First-principles data

[rev-vdW-DF2//r²SCAN+rVV10] α-cristobalite SiO2(101) with 4.9 Q3 silanols (single Si-OH) per nm², reaction O-Hf(NEtMe)3* + H2 → O-HfH(NEtMe)2* + HNEtMe (co-reactant's ligand exchange; following O-H* + Hf(NEtMe)4 → O-Hf(NEtMe)3* + HNEtMe; the grafted Hf is bonded to one O and one OH of the surface), 1.63 nm² cell (remark: r2SCAN+rVV10 missed its lab check on barriers; a lower path may exist): Ea from the adsorbed state = 1.10 eV, ΔE‡ measured from the infinitely separated reactants = 1.00 eV, barrier for the back reaction of the adsorbed products = 0.62 eV, energetic span δE, max(Ej − Ei) with state j after state i, desorption included = 1.15 eV
[optB88-vdW//r²SCAN+rVV10] amorphous InGaZnO4 with 6.9 OH per nm², reaction Ru(tmm)(CO)3 → Ru(tmm)(CO)2* + CO (Ru(tmm)(CO)3 = tricarbonyl(trimethylenemethane)ruthenium), 1.16 nm² cell (remark: r2SCAN+rVV10 missed its lab check on barriers; one patch of a glass that a learned potential made; the slab has a lower form): activation barrier relative to the adsorbed state = 1.52 eV, transition-state level, with the zero of energy at the separated reactants = 0.56 eV